* cubic Si (Fd$\bar{3}$m, cubic), lattice Si atom given an initial recoil energy, 144-atom simulation box at 0 K, one trajectory at recoil energy 17.2 eV, 4 bonded Si neighbours, knock-on along [1 0.31 -0.38] at 56° to the direction towards one of them, Si atom 4.5 Å forward along the recoil axis and 0.2 Å off it: HSE06 on r2SCAN geometries (remark: not checked against measurements) trajectory maximum of E$_{pot}$ − E$_{pot}$(perfect crystal) 15.61 eV
* cubic SiGe (F$\bar{4}$3m, cubic), lattice Si atom given an initial recoil energy, 144-atom simulation box at 0 K, individual trajectory at recoil energy 11.9 eV, 4 bonded Ge neighbours, impulse along [0.27 -0.77 1] at 48° to the direction towards one of them, Si atom 3.8 Å forward along the recoil axis and 1.0 Å off it: r2SCAN molecular dynamics E$_{pot}$(t = 37.53 fs) − E$_{pot}$(perfect crystal) 7.00 eV, E$_{pot}$(t = 55.14 fs) − E$_{pot}$(perfect crystal) 8.70 eV, E$_{pot}$(t = 83.97 fs) − E$_{pot}$(perfect crystal) 9.35 eV, E$_{pot}$(t = 123.71 fs) − E$_{pot}$(perfect crystal) 9.97 eV, E$_{pot}$(t = 188.3 fs) − E$_{pot}$(perfect crystal) 9.36 eV, E$_{pot}$(t = 277.73 fs) − E$_{pot}$(perfect crystal) 8.94 eV
* hexagonal AlN (P6$_3$mc, hexagonal), lattice N atom given an initial recoil energy, B4 (wurtzite) structure, knock-on atom with 4 bonds to Al, 192-atom box at 0 K, knock-on direction [0.11 0.08 -0.19 -1], 10° from aiming at a first neighbour, Al atom at forward distance 1.9 Å and lateral offset 0.3 Å, one simulation with 51.4 eV initial kinetic energy: r2SCAN molecular dynamics E$_{pot}$(t = 294.3 fs) − E$_{pot}$(perfect crystal) 20.47 eV
* Si3N4, recoiling N atom, β-Si3N4 structure, off the threefold axes, bonded to 3 Si, 182-atom cell at 0 K, kicked about 3° off [0001], 34° from pointing at a bonded neighbour, on a line that passes 0.1 Å from the N atom 2.9 Å ahead, one trajectory after a recoil of 20.6 eV: DFT (r2SCAN) (remark: not checked against measurements) trajectory maximum of E$_{pot}$ − E$_{pot}$(perfect crystal) 16.65 eV
* Al$_2$O$_3$, lattice O atom given an initial recoil energy, corundum lattice, 190-atom box at 0 K, 22.6 eV transferred to an atom with 4 bonds to Al, knock-on direction roughly 3° from [$\bar{1}$010], 48° from heading straight at a bonded atom, O atom 2.5 Å ahead lying 0.1 Å off the initial line of flight, single simulation: DFT (r2SCAN) (remark: not checked against measurements) trajectory maximum of E$_{pot}$ − E$_{pot}$(perfect crystal) 17.62 eV
* GaAs (F-43m), recoiling As atom, bonded to 4 Ga, 144-atom cell at 0 K, kicked along [0.75 0.4 1], 54° from pointing at a bonded neighbour, on a line that passes 1.3 Å from the As atom 3.8 Å ahead, one trajectory after a recoil of 14.3 eV: RPBE on r2SCAN geometries (remark: not checked against measurements) trajectory maximum of E$_{pot}$ − E$_{pot}$(perfect crystal) 11.01 eV
* hexagonal SiC (P6$_3$mc, hexagonal), lattice Si atom given an initial recoil energy, one simulation of a 51.4 eV primary knock-on atom with 4 bonds to C on one of the crystallographically distinct 4H sites, supercell of 192 atoms at 0 K, launched in the [0.83 -1 0.17 -0.06] direction, 51° from head-on to a bonded atom, along a line missing the carbon atom 3.6 Å ahead by 0.6 Å: r2SCAN molecular dynamics E$_{pot}$(t = 36.64 fs) − E$_{pot}$(perfect crystal) 37.00 eV, E$_{pot}$(t = 55.07 fs) − E$_{pot}$(perfect crystal) 38.96 eV, E$_{pot}$(t = 82.13 fs) − E$_{pot}$(perfect crystal) 35.10 eV, E$_{pot}$(t = 123.72 fs) − E$_{pot}$(perfect crystal) 33.57 eV, E$_{pot}$(t = 185.9 fs) − E$_{pot}$(perfect crystal) 29.98 eV, E$_{pot}$(t = 276.83 fs) − E$_{pot}$(perfect crystal) 25.45 eV
* C (Fd-3m), recoiling C atom, bonded to 4 C, 184-atom cell at 0 K, kicked about 3° off [111], 3° from pointing at a bonded neighbour, on a line that passes 0.1 Å from the C atom 1.5 Å ahead, one trajectory after a recoil of 35.7 eV: PBEsol on r2SCAN geometries (remark: not checked against measurements) trajectory maximum of E$_{pot}$ − E$_{pot}$(perfect crystal) 27.10 eV